First-principles data

DFT (PBEsol) predicts that orthorhombic CdZnSiTe₄ (Aem2, no. 39) has a formation energy of -0.2 eV/atom. DFT (PBEsol) gives trigonal CdZnS₂ (P3m1, no. 156) (on the lattice of CdZnSe2) a stiffness matrix element C33 of 79.36 GPa, a stiffness matrix element C44 of 21.10 GPa, a ν (Hill average) of 0.223, a v_L (polycrystal) of 4.010 km s⁻¹, a polycrystalline transverse sound velocity of 2.395 km s⁻¹ and a θ_D from elastic constants of 269.1 K.